{"formula": "ZnNiSi2O6", "sg": "C2/c", "xc": "r2SCAN+U", "minimum Si–O interatomic distance [angstrom]": 1.61, "minimum Zn–O interatomic distance [angstrom]": 1.93, "minimum Ni–O interatomic distance [angstrom]": 2.03}
{"formula": "PtScB4", "sg": "#55", "xc": "DFT (r2SCAN)", "shortest B–B distance [angstrom]": 1.66, "minimum Pt–B interatomic distance [angstrom]": 2.22, "minimum Sc–B interatomic distance [angstrom]": 2.55}
{"formula": "Pt3Ca5", "sg": "#140", "xc": "DFT (r2SCAN)", "ε1 at 633 nm": -4.2, "imaginary part of the dielectric constant at a wavelength of 633 nm": 14}
{"formula": "WUCsO6", "sg": "#74", "xc": "r2SCAN+U shifted to the HSE06 gap", "na(589 nm)": 2.12, "n (E ∥ b, λ = 589 nm)": 2.16, "refractive index nc at 589 nm": 2.14}
{"formula": "AgCuBa3", "sg": "#12", "xc": "r2SCAN+rVV10", "net spin moment [μ_B/atom]": 0.05}
{"formula": "NiCo4Nb", "sg": "#216", "xc": "DFT (r2SCAN)", "bulk modulus B [GPa]": 203}
{"formula": "GaNb4C2N", "sg": "#187", "xc": "DFT (r2SCAN)", "electric field gradient (EFG) Vzz at gallium nuclei [×10²¹ V/m²]": -14.7, "asymmetry parameter η of the Ga EFG tensor": 0.00, "size of the Ga NMR quadrupolar coupling CQ [MHz]": 60.6, "position of the highest-frequency peak in the gallium NQR spectrum [MHz]": 30.3, "electric field gradient (EFG) Vzz at carbon nuclei [×10²¹ V/m²]": 0.33, "asymmetry parameter η of the C EFG tensor": 0.00}
{"formula": "Ga4CuPd3", "sg": "#146", "xc": "DFT (r2SCAN)", "reflectivity at 450 nm [%]": 55, "reflectivity at 550 nm [%]": 64, "reflectivity at 633 nm [%]": 60, "reflectivity at 650 nm [%]": 59}